Simulation summary

trigonal ordered Hg0.25Zn0.75S (P3m1), ε_biax = +2% in the (0001) plane by HSE06 → conduction-band effective mass 0.17 m_e
hexagonal silver aluminum oxide (AgAlO2) (P63/mmc) by WC → conduction-band effective mass 0.49 m_e
brownmillerite Ca2Al2O5 by PBEsol → conduction-band effective mass 0.45 m_e
C9H5F3MoO3 (P1), at 2 GPa by r2SCAN+D3(BJ) (remark: doubtful) → conduction-band effective mass 8.86 m_e
rhombohedral Ga3AlN3P (R3m) by rMGGAC → conduction-band effective mass 0.21 m_e
orthorhombic H5NCl2 (Imm2), [010]–[001] shear strain: +1.8% by r2SCAN+D3(BJ) → conduction-band effective mass 0.46 m_e
BaSn2Te3 (P-3m1) by HSE06 → conduction-band effective mass 0.26 m_e
trigonal Li-Th-Bi compound Li2ThBi2 (P-3m1), at 2 GPa by LDA (VWN) → conduction-band effective mass 0.33 m_e
TiCl2 (Fmm2), +0.5% biaxial strain in the (010) plane by r2SCAN+rVV10 (remark: doubtful) → conduction-band effective mass 1.19 m_e
1T-PtS2 (P-3m1), [11-20]–[0001] shear strain: +2.25% by optB86b-vdW (remark: doubtful) → conduction-band effective mass 0.29 m_e
CsNaInBi (R3m) by optB86b-vdW → conduction-band effective mass 0.34 m_e
monoclinic Pb6Zn4Se4TeS5 (Pm), using the Pb6Sn4Se4TeS5 cell parameters by r²SCAN → conduction-band effective mass 0.31 m_e